Calculated properties

At the r2SCAN+D3(BJ)-ATM level, Ag4Cu4PO5 (space group #5) (close pair) (remark: doubtful: the cells may be in different spin or electronic states, so their differences needn't come from the stated change) shows a DOS near E_F (about ±0.4 eV) of 0.141 states/eV per atom, a net spin magnetisation per cell of 3.994 μ_B and an energy of the pair relative to the two isolated defects of -2.427 eV.